With DFT (r2SCAN), we obtain for B at the Σ27(115)[11̄0] STGB in fcc Cu (most stable site, one solute atom per 1.00 nm²) a nearest Cu neighbour distance from the B solute of 2.00 Å, a Q_Bader(B solute) of -0.33 e and a Voronoi cell volume of the B solute of 7.3 Å^3.